First-principles data

HSE06 predicts that Sr₂AlO₃Br (P2₁/c) has a computed min. direct gap of 5.18 eV and a computed Eg (with SOC) of 5.06 eV. Measurements on Bi2S3 (Pnma) find a cohesive energy of 1393.7 kJ/mol (298 K, enthalpy of atomisation at 298.15 K). Measurements on Bi2S3 (bismuthinite, Pnma) find a density of 6.8 g/cm³ (specific gravity of mineral). r2SCAN+rVV10 gives bismuth(III) sulfide (R3̄m) a calculated density of 6.52 g cm⁻³, an energy above the lowest-energy combination of other phases of 33 meV per atom and a cohesive energy of the solid of 3.26 eV/atom. HSE06 predicts that RaCrO₄ (I4₁/a) has a computed VBM–CBM gap of 4.15 eV. r2SCAN+rVV10 predicts that BaY2O4 (Pnma) has a formation enthalpy of -3.65 eV/atom. r2SCAN gives the (001) surface of Ti4TaC4 (I4/m) (remark: on (001), N next to Ta, H to C) an adsorption energy ΔE_ads of NH₃ dissociated into neighboring fragments, calculated with r2SCAN of -1.00 eV. r2SCAN predicts that a (100) slab of NaCu₂Ga₃ (Cmcm) (remark: on the NaGa side of (100), N nearest to Na, H to Ga) has an energy barrier for NH₃ dissociation from the molecularly adsorbed state (r²SCAN) of 1.34 eV, an energy barrier for dissociating gaseous NH₃ on the surface (r²SCAN) of 0.81 eV and a r²SCAN transition state energy for dissociative chemisorption of NH₃ of 0.812 eV. r2SCAN+rVV10 predicts that niobium subcarbide (P3̄m1) has a mean atomic volume of 14.0 Å^3/atom. r2SCAN gives Sr₄Hf₃TiO₁₂ (P1̄) a magnetic moment per atom of 0.00 μB/atom. r2SCAN predicts that Ni7Ge4 (Imm2) has a formation enthalpy of -0.24 eV/atom. r2SCAN gives the (213) surface of Zr6C2O (Pnnm) a surface energy per unit area of 2.04 J/m^2. r2SCAN+rVV10 gives a neutral Sn vacancy in NiAgSn₂ (P3̄m1) a net magnetic moment of the vacancy supercell relative to the pristine supercell of 0.00 μ_B. a hydrogen-like model (on r2SCAN's band mass) predicts that Ga in an interstitial position in indium monosulfide (I4/mmm) (remark: a hydrogen-like estimate) has a donor level below the CBM (DD-RSH-CAM) of 0.00 eV and a DD-RSH-CAM depth of the defect's deepest level from the nearer band edge of 0.01 eV.